{"compound": "Os2Al3", "space_group": "I4/mmm", "system": "antisite disorder, long-range order parameter 0.75, where 1 is ordered and 0 random, begun with parallel moments", "method": "PBEsol", "shortest Os–Os distance [angstrom]": 2.44, "minimum Os–Al nearest-neighbor distance [angstrom]": 2.38, "shortest Al–Al distance [angstrom]": 2.52}